Calculated properties

The reaction Cl* + RuO4 → RuO4Cl* (bound by one of its O in the place of that Cl) on Cl-covered m-HfO2(-111) (terminal: 2.3 nm⁻², bridging: 6.9 nm⁻²) (1.31 nm² cell) was studied in HSE06-D3(BJ)//r²SCAN+rVV10 (remark: not checked against measurements; includes the strain of a crowded layer), where its reaction energy from the separated reactants to the adsorbed products equals 0.65 eV.